1. β-Ga$_2$O$_3$, Be incorporated on the Ga sublattice, charge +1, spin 1, on the Ga site with 4 O at a mean 1.84 Å, about C1 symmetry, nucleus: Ga with 6 O at 1.91 to 2.13 Å, 4.25 Å from the atom with the most spin: PBEsol on HSE06 geometries (remark: a lower, rearranged state exists; the isotropic part lacks core polarization) isotropic hyperfine parameter a(⁶⁹Ga) -16.0 MHz, b(⁶⁹Ga) (axial hf term, A∥ = a + 2b) -0.22 MHz
2. GaN, Mn–Al defect pair (Mn$_{Ga}$–Al$_{Ga}$), charge +1, spin 3/2, about C1 symmetry, nucleus: Ga with 4 N at 1.93 to 2.00 Å, 3.21 Å from the atom with the most spin: r2SCAN on HSE06 geometries (remark: the isotropic part lacks core polarization; in a test radical the isotropic part was over 25% off the all-electron value) isotropic hyperfine parameter a(⁶⁹Ga) 25.5 MHz, b(⁶⁹Ga) (axial hf term, A∥ = a + 2b) 1.75 MHz